[DFT (PBEsol)] ordered NiZnSb₀.₅As₀.₅ in P4mm: cell volume per atom = 14.6 Å3/atom
[DFT (PBEsol)] Si₄GeC₃ in P-43m (remark: doubtful): average DOS within approximately ±0.2 eV of the Fermi level = 0.117 states/eV per atom
[PET-MAD-S 1.6 (machine-learned potential)] WTeO₆ in P4cc: cell volume per atom = 13.1 Å3/atom
[GFN1-xTB (tight binding)] ordered Si₀.₅Ge₀.₂₅Sn₀.₂₅ in P-4m2, -3% axial strain along [001] at fixed cross-section (remark: without LO-TO splitting): highest optical phonon frequency at Γ = 366 cm⁻¹